Calculated properties

With r²SCAN-D4//ωB97X-D3(BJ), we obtain for gaseous TiF(OH)2⁻ (singlet, anion of: fluorodihydroxotitanium) a S–T gap E$_{triplet}$ − E$_{singlet}$ (without ZPVE) of 0.17 eV.
With r²SCAN+rVV10 with HSE06 band edges, we obtain for Hf$_\text{As}$ in monoclinic arsenic triselenide (space group #14) (on the 4e site with 3 Se neighbours at a mean 2.42 Å) (remark: a further charge may be stable; this method missed its lab check) a most positive stable charge state of 1 e.
Calculations on a free-standing (111) film of 5 cation layers cut from cubic P-43m HfO2 (with 2 H2O taken up on each face per 44 Å² cell) with r²SCAN+rVV10 (remark: not checked against measurements; the film left that phase as it relaxed, and what it became depends on the search; sensitive to the arrangement of H) yield a mean length of the bonds from μ_2-OH to cations on the higher-vacuum-level face of 2.12 Å and an average partial charge (Bader) on OH attached to 2 cations on the face where the vacuum level is higher of -0.68 e.
Calculations on S$_\text{Ge}$-H$_\text{i}$ in alpha-germanium (at the measured lattice, charge +1, atom: Ge with 1 S at 2.39 Å and 3 Ge at 2.43 to 2.47 Å, 2.4 Å from the defect) with r²SCAN ΔSCF (remark: such values missed their lab check; one k-point can split like atoms by about 0.3 eV) yield an initial-state contribution to the Ge 2p core-level shift relative to the perfect crystal of 0.72 eV.